Pd₂BiO₄ (P1̄), Bi-site Pb (Pb_Bi), 1 out of 4 by r²SCAN => density of states N(E) averaged over approximately E_F ± 0.4 eV 0.136 states/eV per atom
ordered Hf₀.₅Ti₀.₅N (P6₃/mmc), neutral antisite Hf on the Ti sublattice (Hf_Ti), 32-atom supercell by HSE => density of states N(E) averaged over approximately E_F ± 0.4 eV 0.065 states/eV per atom
antiperovskite tetramanganese nitride by DFT-LDA => density of states N(E) averaged over approximately E_F ± 0.4 eV 1.423 states/eV per atom, spin polarization near the Fermi level 17.30 %, largest atomic spin magnetic moment 3.618 μ_B; vs observed: ordered moment 0.9 μB (for Mn, face-centre site)
Fe6Co4PdNi (P2/m), neutral N interstitial, 24-atom cell by r²SCAN => density of states N(E) averaged over approximately E_F ± 0.4 eV 0.643 states/eV per atom, spin polarization near the Fermi level -54.92 %, total spin magnetic moment of the cell 51.42 μ_B, largest atomic spin magnetic moment 3.098 μ_B
1T-niobium(IV) telluride by OFR2 => density of states N(E) averaged over approximately E_F ± 0.4 eV 0.607 states/eV per atom
Ag₂ZnAlTe₄ (I4̄), Al-site In (In_Al), 1 out of 4 by GGA-PBEsol => density of states N(E) averaged over approximately E_F ± 0.4 eV 0.486 states/eV per atom
NbMoSn₄ (I4/mcm), Sn-site Al (Al_Sn), 12.5% Al-doped by HSE (remark: doubtful: this method may have relaxed the cell to another structure than the given one) => density of states N(E) averaged over approximately E_F ± 0.4 eV 0.420 states/eV per atom
TaV₂W₂Si₁₀ (I4/mmm), W-site Mo (Mo_W), 25% Mo-doped by HISS => density of states N(E) averaged over approximately E_F ± 0.4 eV 0.217 states/eV per atom
delta-hafnium mononitride, Hf-site Au (Au_Hf), 1 out of 27 by BLYP => density of states N(E) averaged over approximately E_F ± 0.4 eV 0.275 states/eV per atom
NbVW (Imma), neutral vacant W site (Va_W), 36-atom supercell by r²SCAN => density of states N(E) averaged over approximately E_F ± 0.4 eV 0.687 states/eV per atom
TaPt₂ (I4/mmm) by r²SCAN => density of states N(E) averaged over approximately E_F ± 0.4 eV 0.360 states/eV per atom
Ru11Rh3 (P3m1), Cu substituting for Rh (site 2 of 3), 16.7% Cu by HSE (remark: doubtful: the differences between the cells may be largely numerical noise or rounding) => density of states N(E) averaged over approximately E_F ± 0.4 eV 0.698 states/eV per atom
HfTi4N5 (I4/mmm) by HSE => density of states N(E) averaged over approximately E_F ± 0.4 eV 0.334 states/eV per atom
NiAu₄Cu₃Sn₄ (Pmmm), neutral antisite Sn on the Cu sublattice (Sn_Cu) (site 3 of 3), 24-atom supercell by HSE => density of states N(E) averaged over approximately E_F ± 0.4 eV 0.293 states/eV per atom
FePt₂Ni (P4/mmm) by HSE => density of states N(E) averaged over approximately E_F ± 0.4 eV 0.315 states/eV per atom, spin polarization near the Fermi level -45.40 %, largest atomic spin magnetic moment 3.712 μ_B
PtNiSi (P4/nmm), In substituting for Si, 1 in 8 by r2SCAN+SOC => density of states N(E) averaged over approximately E_F ± 0.4 eV 0.192 states/eV per atom